Calculated properties

crystal & symmetry & system & method & remark & E_f [eV] \\
\hline
ordered Ba0.5Sr0.5SeO3 & No. 148 & neutral O_i, 30 atoms per supercell, pure elements as reference & SOGGA11 & doubtful: it includes the strain energy of another functional's geometry & -0.54 \\
Ir2Zn2Ga & No. 127 & neutral V_Zn, 30 atoms per supercell, pure elements as reference & OFR2 & doubtful: it includes the strain energy of another functional's geometry & 1.56 \\